Relaxed structures from a DFT study of S on Si's site next to Se on Si's site in Si (Fd-3m)

They can include metastable forms, forms that only their symmetry keeps from distorting, and reference structures, such as a clean host or a free molecule. Many lattices were held, and may come from another functional. Learned potentials proposed many of the starting structures, and made any amorphous part.

A supercell with the defect (1 S, 1 Se and 62 Si atoms, charge +2), relaxed in r2SCAN:
64
Lattice="10.8884 0 0 0 0 10.8885 0 -10.8885 0" pbc="T T T"
Si 0.645 -10.2 0.701
Si 3.38 -7.457 0.703
Si 8.826 -7.496 0.682
Si 6.108 -4.761 0.663
Si 0.689 -4.739 0.682
Si 8.831 -2.036 0.653
Si 6.07 -10.114 0.758
Si 3.33 -1.991 0.753
Si 7.482 -6.12 2.032
Si 4.784 -3.365 2.019
Si 10.198 -3.394 2.03
Si 7.446 -0.694 2.009
Si 4.713 -8.794 2.101
Si 10.187 -8.834 2.051
Si 2.027 -6.099 2.054
Si 1.985 -0.648 2.097
Si 3.382 -10.201 3.438
Si 8.825 -10.215 3.383
Si 0.677 -7.485 3.406
Si 6.126 -7.477 3.419
Si 8.859 -4.778 3.383
Si 3.4 -4.741 3.391
Si 0.664 -2.052 3.419
Si 6.126 -2.04 3.408
Si 7.507 -3.412 4.728
Si 7.487 -8.861 4.764
Si 2.031 -8.836 4.784
Si 4.757 -6.13 4.751
Si 10.213 -6.127 4.759
Si 2.053 -3.396 4.772
Si 4.764 -0.682 4.76
Si 10.22 -0.668 4.75
Si 0.7 -10.217 6.145
Si 6.112 -10.23 6.133
Si 3.403 -7.499 6.145
Si 8.865 -7.514 6.108
Si 0.702 -4.779 6.113
Si 6.179 -4.82 6.066
Si 8.901 -2.08 6.072
Si 3.431 -2.039 6.139
Si 4.775 -3.526 7.382
Si 7.585 -0.687 7.387
Si 4.786 -8.861 7.516
Si 10.208 -8.863 7.485
Si 7.511 -6.159 7.461
Si 2.052 -6.124 7.488
Si 10.246 -3.412 7.466
Si 2.074 -0.696 7.524
Se 6.249 -2.191 8.721
Si 0.664 -7.478 8.846
Si 6.129 -7.472 8.843
Si 8.906 -4.819 8.793
Si 0.676 -2.04 8.846
Si 8.838 -10.23 8.861
Si 3.325 -10.114 8.899
Si 3.42 -4.765 8.864
Si 7.455 -8.859 10.187
Si 4.76 -6.137 10.213
Si 10.22 -6.13 10.214
Si 7.59 -3.524 10.195
Si 2.065 -3.366 10.186
Si 10.212 -0.681 10.208
Si 1.983 -8.794 10.257
S 4.483 -0.375 10.488

A supercell with the defect (1 S, 1 Se and 62 Si atoms, charge +2), relaxed in HSE06:
64
Lattice="10.8884 0 0 0 0 10.8885 0 -10.8885 0" pbc="T T T"
Si 0.644 -10.199 0.701
Si 3.378 -7.455 0.704
Si 8.825 -7.496 0.682
Si 6.107 -4.761 0.662
Si 0.69 -4.739 0.682
Si 8.83 -2.035 0.653
Si 6.065 -10.116 0.757
Si 3.331 -1.986 0.752
Si 7.482 -6.12 2.031
Si 4.784 -3.363 2.018
Si 10.198 -3.393 2.029
Si 7.445 -0.694 2.01
Si 4.711 -8.793 2.1
Si 10.186 -8.833 2.052
Si 2.026 -6.098 2.055
Si 1.986 -0.644 2.096
Si 3.381 -10.2 3.439
Si 8.825 -10.215 3.383
Si 0.676 -7.484 3.407
Si 6.126 -7.478 3.418
Si 8.859 -4.779 3.382
Si 3.401 -4.74 3.392
Si 0.665 -2.051 3.418
Si 6.125 -2.04 3.409
Si 7.507 -3.412 4.727
Si 10.221 -0.668 4.749
Si 7.486 -8.862 4.764
Si 2.03 -8.834 4.785
Si 4.756 -6.131 4.75
Si 10.213 -6.127 4.759
Si 2.053 -3.395 4.772
Si 4.764 -0.681 4.76
Si 0.699 -10.218 6.147
Si 6.111 -10.232 6.135
Si 3.403 -7.499 6.146
Si 8.864 -7.515 6.108
Si 0.702 -4.78 6.113
Si 6.18 -4.821 6.065
Si 8.903 -2.082 6.07
Si 3.43 -2.038 6.14
Si 4.779 -3.524 7.382
Si 7.586 -0.691 7.386
Si 4.786 -8.86 7.518
Si 10.208 -8.863 7.486
Si 7.511 -6.16 7.461
Si 2.053 -6.123 7.489
Si 10.247 -3.413 7.466
Si 2.074 -0.696 7.525
Se 6.255 -2.197 8.715
Si 0.664 -7.478 8.845
Si 6.128 -7.472 8.844
Si 8.907 -4.821 8.792
Si 0.675 -2.04 8.847
Si 8.837 -10.232 8.862
Si 3.326 -10.116 8.904
Si 3.42 -4.764 8.864
Si 7.455 -8.859 10.188
Si 4.76 -6.136 10.213
Si 10.221 -6.131 10.215
Si 7.59 -3.522 10.191
Si 2.065 -3.364 10.187
Si 10.213 -0.681 10.208
Si 1.983 -8.793 10.259
S 4.488 -0.38 10.483

A supercell with the defect (1 S, 1 Se and 62 Si atoms, charge +2), relaxed in PBEsol:
64
Lattice="10.8884 0 0 0 0 10.8885 0 -10.8885 0" pbc="T T T"
Si 8.827 -2.039 0.648
Si 0.642 -10.202 0.704
Si 3.377 -7.455 0.705
Si 8.825 -7.495 0.682
Si 6.108 -4.762 0.663
Si 0.69 -4.734 0.681
Si 3.334 -1.985 0.749
Si 6.068 -10.105 0.76
Si 7.481 -6.121 2.032
Si 4.786 -3.361 2.016
Si 10.195 -3.392 2.028
Si 7.445 -0.693 2.003
Si 4.705 -8.793 2.106
Si 10.186 -8.832 2.053
Si 2.024 -6.094 2.055
Si 1.984 -0.648 2.098
Si 3.38 -10.204 3.442
Si 8.823 -10.216 3.379
Si 0.677 -7.484 3.406
Si 6.126 -7.478 3.421
Si 8.861 -4.78 3.381
Si 3.4 -4.735 3.389
Si 0.661 -2.054 3.421
Si 6.127 -2.037 3.408
Si 4.755 -6.126 4.749
Si 7.509 -3.409 4.723
Si 7.486 -8.866 4.764
Si 2.03 -8.834 4.785
Si 10.213 -6.127 4.759
Si 2.053 -3.395 4.774
Si 4.764 -0.683 4.762
Si 10.219 -0.662 4.751
Si 0.704 -10.219 6.148
Si 6.111 -10.233 6.137
Si 3.404 -7.499 6.145
Si 8.869 -7.521 6.105
Si 0.705 -4.782 6.112
Si 6.187 -4.821 6.06
Si 8.902 -2.081 6.072
Si 3.434 -2.044 6.142
Si 4.779 -3.535 7.38
Si 7.58 -0.694 7.393
Si 4.787 -8.859 7.516
Si 10.209 -8.868 7.486
Si 7.515 -6.163 7.456
Si 2.053 -6.126 7.49
Si 10.251 -3.412 7.463
Si 2.08 -0.697 7.525
Se 6.227 -2.186 8.743
Si 0.662 -7.48 8.846
Si 6.13 -7.468 8.841
Si 8.911 -4.821 8.784
Si 0.676 -2.038 8.845
Si 8.836 -10.233 8.863
Si 3.323 -10.108 8.9
Si 3.42 -4.768 8.865
Si 7.456 -8.856 10.186
Si 4.759 -6.14 10.215
Si 10.221 -6.128 10.216
Si 7.592 -3.532 10.19
Si 2.068 -3.363 10.184
Si 10.212 -0.683 10.208
Si 1.979 -8.795 10.264
S 4.496 -0.374 10.476

A supercell with the defect (1 S, 1 Se and 62 Si atoms, charge +2), relaxed in RPBE:
64
Lattice="10.8884 0 0 0 0 10.8885 0 -10.8885 0" pbc="T T T"
Si 0.643 -10.201 0.702
Si 3.378 -7.455 0.704
Si 8.826 -7.495 0.681
Si 6.108 -4.762 0.664
Si 0.69 -4.737 0.681
Si 8.831 -2.037 0.651
Si 6.073 -10.107 0.761
Si 3.328 -1.993 0.754
Si 7.481 -6.121 2.032
Si 4.785 -3.365 2.019
Si 10.196 -3.393 2.029
Si 7.447 -0.693 2.007
Si 4.708 -8.793 2.104
Si 10.186 -8.833 2.053
Si 2.025 -6.097 2.056
Si 1.983 -0.648 2.099
Si 3.38 -10.203 3.44
Si 8.825 -10.216 3.382
Si 0.677 -7.484 3.406
Si 6.126 -7.478 3.42
Si 8.86 -4.779 3.381
Si 3.401 -4.738 3.391
Si 0.662 -2.054 3.42
Si 6.127 -2.038 3.408
Si 7.508 -3.411 4.725
Si 7.486 -8.863 4.764
Si 2.03 -8.835 4.785
Si 4.755 -6.129 4.751
Si 10.213 -6.127 4.759
Si 2.053 -3.395 4.773
Si 4.764 -0.682 4.76
Si 10.22 -0.664 4.75
Si 0.702 -10.219 6.147
Si 6.111 -10.23 6.134
Si 3.404 -7.499 6.145
Si 8.867 -7.517 6.105
Si 0.704 -4.781 6.112
Si 6.184 -4.821 6.062
Si 8.903 -2.081 6.07
Si 3.431 -2.04 6.139
Si 4.774 -3.533 7.378
Si 7.585 -0.688 7.386
Si 4.787 -8.858 7.515
Si 10.209 -8.865 7.485
Si 7.513 -6.161 7.459
Si 2.052 -6.125 7.489
Si 10.249 -3.412 7.464
Si 2.076 -0.696 7.523
Se 6.234 -2.183 8.735
Si 0.662 -7.479 8.845
Si 6.13 -7.469 8.842
Si 8.91 -4.821 8.787
Si 0.676 -2.039 8.846
Si 8.838 -10.23 8.861
Si 3.321 -10.108 8.897
Si 3.419 -4.767 8.864
Si 7.457 -8.857 10.186
Si 4.76 -6.138 10.214
Si 10.221 -6.13 10.216
Si 7.594 -3.53 10.195
Si 2.065 -3.367 10.186
Si 10.212 -0.682 10.208
Si 1.979 -8.793 10.262
S 4.491 -0.378 10.48
